| Crystal | Space group | System | Method | Remark | Result |
|---|---|---|---|---|---|
| CaFeOSe | Pnma | temperature: 300, mass of: O, mass: 64.0 | Boltzmann equation in r2SCAN, with O's mass set to 64 | without scattering by spins | average lattice thermal conductivity at 300 K (BTE, r2SCAN) with the atomic mass of one element changed 4.25 W/(m K); r2SCAN Boltzmann-transport lattice thermal conductivity κl along the best-conducting direction at 300 K after mass substitution on one element 4.88 W/(m K); lowest directional κL at 300 K (r2SCAN, phonon BTE, mass of one element altered) 3.56 W/(m K); ratio of maximum to minimum directional lattice thermal conductivity at 300 K from the Boltzmann transport equation with r2SCAN and an altered atomic mass for one element 1.37; isotopically pure average lattice thermal conductivity at 300 K (r2SCAN, BTE, one element's mass changed) 4.28 W/(m K); BTE-calculated LTC along the a axis at 300 K using r2SCAN with one element assigned a different mass 4.31 W/(m K) |
| MgHgSi2P4 | I-4 | temperature: 300, mass of: Hg, mass: 68.2 | Boltzmann equation in r2SCAN, with Hg's mass set to 68.2 | - | average lattice thermal conductivity at 300 K (BTE, r2SCAN) with the atomic mass of one element changed 9.42 W/(m K); r2SCAN Boltzmann-transport lattice thermal conductivity κl along the best-conducting direction at 300 K after mass substitution on one element 9.51 W/(m K); lowest directional κL at 300 K (r2SCAN, phonon BTE, mass of one element altered) 9.25 W/(m K); ratio of maximum to minimum directional lattice thermal conductivity at 300 K from the Boltzmann transport equation with r2SCAN and an altered atomic mass for one element 1.03; isotopically pure average lattice thermal conductivity at 300 K (r2SCAN, BTE, one element's mass changed) 9.51 W/(m K); r²SCAN BTE mode-averaged phonon linewidth normalized by frequency at 300 K with mass substitution on one element 1.10 % |
| NaAlO2 | Pna21 | temperature: 300, mass of: Na, mass: 6.9 | Boltzmann equation in r2SCAN, with Na's mass set to 6.9 | - | average lattice thermal conductivity at 300 K (BTE, r2SCAN) with the atomic mass of one element changed 13.13 W/(m K); r2SCAN Boltzmann-transport lattice thermal conductivity κl along the best-conducting direction at 300 K after mass substitution on one element 14.70 W/(m K); lowest directional κL at 300 K (r2SCAN, phonon BTE, mass of one element altered) 11.59 W/(m K); ratio of maximum to minimum directional lattice thermal conductivity at 300 K from the Boltzmann transport equation with r2SCAN and an altered atomic mass for one element 1.27; isotopically pure average lattice thermal conductivity at 300 K (r2SCAN, BTE, one element's mass changed) 13.19 W/(m K); r²SCAN BTE mode-averaged phonon linewidth normalized by frequency at 300 K with mass substitution on one element 1.30 % |
| hexagonal barium aluminate | P6_3 | temperature: 300, mass of: Al, mass: 69.7 | Boltzmann equation in r2SCAN, with Al's mass set to 69.7 | - | average lattice thermal conductivity at 300 K (BTE, r2SCAN) with the atomic mass of one element changed 1.18 W/(m K); r2SCAN Boltzmann-transport lattice thermal conductivity κl along the best-conducting direction at 300 K after mass substitution on one element 1.69 W/(m K); lowest directional κL at 300 K (r2SCAN, phonon BTE, mass of one element altered) 0.92 W/(m K); ratio of maximum to minimum directional lattice thermal conductivity at 300 K from the Boltzmann transport equation with r2SCAN and an altered atomic mass for one element 1.83; isotopically pure average lattice thermal conductivity at 300 K (r2SCAN, BTE, one element's mass changed) 1.18 W/(m K); r²SCAN BTE mode-averaged phonon linewidth normalized by frequency at 300 K with mass substitution on one element 5.71 % |
| Zn3GaAlO6 | R3m | temperature: 300, grain: 20, mass of: Ga, mass: 114.8 | Boltzmann equation in r2SCAN, with Ga's mass set to 114.8 | - | average lattice thermal conductivity at 300 K (BTE, r2SCAN) with the atomic mass of one element changed 12.75 W/(m K); r2SCAN Boltzmann-transport lattice thermal conductivity κl along the best-conducting direction at 300 K after mass substitution on one element 14.63 W/(m K); lowest directional κL at 300 K (r2SCAN, phonon BTE, mass of one element altered) 8.98 W/(m K); ratio of maximum to minimum directional lattice thermal conductivity at 300 K from the Boltzmann transport equation with r2SCAN and an altered atomic mass for one element 1.63; isotopically pure average lattice thermal conductivity at 300 K (r2SCAN, BTE, one element's mass changed) 13.24 W/(m K); r²SCAN BTE mode-averaged phonon linewidth normalized by frequency at 300 K with mass substitution on one element 2.00 % |
| HgCd4Ga2Se8 | I-4m2 | temperature: 300, mass of: Hg, mass: 112.4 | Boltzmann equation in r2SCAN+rVV10, with Hg's mass set to 112.4 | - | average lattice thermal conductivity at 300 K (BTE, r2SCAN) with the atomic mass of one element changed 2.09 W/(m K); r2SCAN Boltzmann-transport lattice thermal conductivity κl along the best-conducting direction at 300 K after mass substitution on one element 2.41 W/(m K); lowest directional κL at 300 K (r2SCAN, phonon BTE, mass of one element altered) 1.93 W/(m K); ratio of maximum to minimum directional lattice thermal conductivity at 300 K from the Boltzmann transport equation with r2SCAN and an altered atomic mass for one element 1.25; isotopically pure average lattice thermal conductivity at 300 K (r2SCAN, BTE, one element's mass changed) 2.11 W/(m K); r²SCAN BTE mode-averaged phonon linewidth normalized by frequency at 300 K with mass substitution on one element 2.53 % |
| Cu2SiSe3 | Cc | temperature: 300, mass of: Se, mass: 127.6 | Boltzmann equation in r2SCAN, with Se's mass set to 127.6 | - | average lattice thermal conductivity at 300 K (BTE, r2SCAN) with the atomic mass of one element changed 3.61 W/(m K); r2SCAN Boltzmann-transport lattice thermal conductivity κl along the best-conducting direction at 300 K after mass substitution on one element 3.89 W/(m K); lowest directional κL at 300 K (r2SCAN, phonon BTE, mass of one element altered) 3.36 W/(m K); ratio of maximum to minimum directional lattice thermal conductivity at 300 K from the Boltzmann transport equation with r2SCAN and an altered atomic mass for one element 1.16; isotopically pure average lattice thermal conductivity at 300 K (r2SCAN, BTE, one element's mass changed) 3.65 W/(m K); r²SCAN BTE mode-averaged phonon linewidth normalized by frequency at 300 K with mass substitution on one element 2.63 % |
| SrScIO6 | P312 | temperature: 300, mass of: Sc, mass: 118.7 | Boltzmann equation in r2SCAN, with Sc's mass set to 118.7 | - | average lattice thermal conductivity at 300 K (BTE, r2SCAN) with the atomic mass of one element changed 5.71 W/(m K); r2SCAN Boltzmann-transport lattice thermal conductivity κl along the best-conducting direction at 300 K after mass substitution on one element 6.61 W/(m K); lowest directional κL at 300 K (r2SCAN, phonon BTE, mass of one element altered) 3.90 W/(m K); ratio of maximum to minimum directional lattice thermal conductivity at 300 K from the Boltzmann transport equation with r2SCAN and an altered atomic mass for one element 1.69; isotopically pure average lattice thermal conductivity at 300 K (r2SCAN, BTE, one element's mass changed) 5.72 W/(m K); r²SCAN BTE mode-averaged phonon linewidth normalized by frequency at 300 K with mass substitution on one element 1.34 % |
| MgHgTe2 | I-42d | temperature: 300, mass of: Hg, mass: 24.3 | Boltzmann equation in r2SCAN+rVV10, with Hg's mass set to 24.3 | - | average lattice thermal conductivity at 300 K (BTE, r2SCAN) with the atomic mass of one element changed 1.86 W/(m K); r2SCAN Boltzmann-transport lattice thermal conductivity κl along the best-conducting direction at 300 K after mass substitution on one element 1.93 W/(m K); lowest directional κL at 300 K (r2SCAN, phonon BTE, mass of one element altered) 1.73 W/(m K); ratio of maximum to minimum directional lattice thermal conductivity at 300 K from the Boltzmann transport equation with r2SCAN and an altered atomic mass for one element 1.11; isotopically pure average lattice thermal conductivity at 300 K (r2SCAN, BTE, one element's mass changed) 1.88 W/(m K); r²SCAN BTE mode-averaged phonon linewidth normalized by frequency at 300 K with mass substitution on one element 4.57 % |
| Bi2Mg4O9 | P-3c1 | temperature: 300, grain: 20, mass of: Bi, mass: 121.8 | Boltzmann equation in r2SCAN, with Bi's mass set to 121.8 | - | average lattice thermal conductivity at 300 K (BTE, r2SCAN) with the atomic mass of one element changed 8.87 W/(m K); r2SCAN Boltzmann-transport lattice thermal conductivity κl along the best-conducting direction at 300 K after mass substitution on one element 9.57 W/(m K); lowest directional κL at 300 K (r2SCAN, phonon BTE, mass of one element altered) 8.51 W/(m K); ratio of maximum to minimum directional lattice thermal conductivity at 300 K from the Boltzmann transport equation with r2SCAN and an altered atomic mass for one element 1.12; isotopically pure average lattice thermal conductivity at 300 K (r2SCAN, BTE, one element's mass changed) 8.95 W/(m K); r²SCAN BTE mode-averaged phonon linewidth normalized by frequency at 300 K with mass substitution on one element 1.30 % |
| Zn3BeS4 | I-42m | temperature: 300, grain: 20, mass of: Be, mass: 65.4 | Boltzmann equation in r2SCAN, with Be's mass set to 65.4 | - | average lattice thermal conductivity at 300 K (BTE, r2SCAN) with the atomic mass of one element changed 27.28 W/(m K); r2SCAN Boltzmann-transport lattice thermal conductivity κl along the best-conducting direction at 300 K after mass substitution on one element 27.87 W/(m K); lowest directional κL at 300 K (r2SCAN, phonon BTE, mass of one element altered) 26.99 W/(m K); ratio of maximum to minimum directional lattice thermal conductivity at 300 K from the Boltzmann transport equation with r2SCAN and an altered atomic mass for one element 1.03; isotopically pure average lattice thermal conductivity at 300 K (r2SCAN, BTE, one element's mass changed) 28.86 W/(m K); r²SCAN BTE mode-averaged phonon linewidth normalized by frequency at 300 K with mass substitution on one element 1.59 % |
| Cd2SiS4 | I-42m | temperature: 300, mass of: S, mass: 79.8 | Boltzmann equation in r2SCAN, with S's mass set to 79.8 | - | average lattice thermal conductivity at 300 K (BTE, r2SCAN) with the atomic mass of one element changed 3.16 W/(m K); r2SCAN Boltzmann-transport lattice thermal conductivity κl along the best-conducting direction at 300 K after mass substitution on one element 4.14 W/(m K); lowest directional κL at 300 K (r2SCAN, phonon BTE, mass of one element altered) 2.67 W/(m K); ratio of maximum to minimum directional lattice thermal conductivity at 300 K from the Boltzmann transport equation with r2SCAN and an altered atomic mass for one element 1.55; isotopically pure average lattice thermal conductivity at 300 K (r2SCAN, BTE, one element's mass changed) 3.18 W/(m K); r²SCAN BTE mode-averaged phonon linewidth normalized by frequency at 300 K with mass substitution on one element 2.32 % |
| akimotoite (magnesium metasilicate) | R-3 | temperature: 300, mass of: Si, mass: 300.0 | Boltzmann equation in r2SCAN, with Si's mass set to 300 | - | average lattice thermal conductivity at 300 K (BTE, r2SCAN) with the atomic mass of one element changed 16.68 W/(m K); r2SCAN Boltzmann-transport lattice thermal conductivity κl along the best-conducting direction at 300 K after mass substitution on one element 18.49 W/(m K); lowest directional κL at 300 K (r2SCAN, phonon BTE, mass of one element altered) 13.07 W/(m K); ratio of maximum to minimum directional lattice thermal conductivity at 300 K from the Boltzmann transport equation with r2SCAN and an altered atomic mass for one element 1.41; isotopically pure average lattice thermal conductivity at 300 K (r2SCAN, BTE, one element's mass changed) 17.22 W/(m K); r²SCAN BTE mode-averaged phonon linewidth normalized by frequency at 300 K with mass substitution on one element 1.19 % |
| La2ReO5 | I4/m | temperature: 300, mass of: O, mass: 7.4 | Boltzmann equation in r2SCAN, with O's mass set to 7.4 | - | average lattice thermal conductivity at 300 K (BTE, r2SCAN) with the atomic mass of one element changed 8.15 W/(m K); r2SCAN Boltzmann-transport lattice thermal conductivity κl along the best-conducting direction at 300 K after mass substitution on one element 8.23 W/(m K); lowest directional κL at 300 K (r2SCAN, phonon BTE, mass of one element altered) 8.10 W/(m K); ratio of maximum to minimum directional lattice thermal conductivity at 300 K from the Boltzmann transport equation with r2SCAN and an altered atomic mass for one element 1.02; isotopically pure average lattice thermal conductivity at 300 K (r2SCAN, BTE, one element's mass changed) 8.15 W/(m K); r²SCAN BTE mode-averaged phonon linewidth normalized by frequency at 300 K with mass substitution on one element 2.08 % |
| Cu2CdSiTeS3 | Cm | temperature: 300, mass of: S, mass: 79.0 | Boltzmann equation in r2SCAN+rVV10, with S's mass set to 79 | - | average lattice thermal conductivity at 300 K (BTE, r2SCAN) with the atomic mass of one element changed 2.93 W/(m K); r2SCAN Boltzmann-transport lattice thermal conductivity κl along the best-conducting direction at 300 K after mass substitution on one element 3.21 W/(m K); lowest directional κL at 300 K (r2SCAN, phonon BTE, mass of one element altered) 2.65 W/(m K); ratio of maximum to minimum directional lattice thermal conductivity at 300 K from the Boltzmann transport equation with r2SCAN and an altered atomic mass for one element 1.21; isotopically pure average lattice thermal conductivity at 300 K (r2SCAN, BTE, one element's mass changed) 2.96 W/(m K); r²SCAN BTE mode-averaged phonon linewidth normalized by frequency at 300 K with mass substitution on one element 3.20 % |
| Mg2CdSe3 | Cc | temperature: 300, grain: 20, mass of: Mg, mass: 112.4 | Boltzmann equation in r2SCAN+rVV10, with Mg's mass set to 112.4 | - | average lattice thermal conductivity at 300 K (BTE, r2SCAN) with the atomic mass of one element changed 7.76 W/(m K); r2SCAN Boltzmann-transport lattice thermal conductivity κl along the best-conducting direction at 300 K after mass substitution on one element 8.24 W/(m K); lowest directional κL at 300 K (r2SCAN, phonon BTE, mass of one element altered) 7.35 W/(m K); ratio of maximum to minimum directional lattice thermal conductivity at 300 K from the Boltzmann transport equation with r2SCAN and an altered atomic mass for one element 1.12; isotopically pure average lattice thermal conductivity at 300 K (r2SCAN, BTE, one element's mass changed) 7.96 W/(m K); r²SCAN BTE mode-averaged phonon linewidth normalized by frequency at 300 K with mass substitution on one element 1.87 % |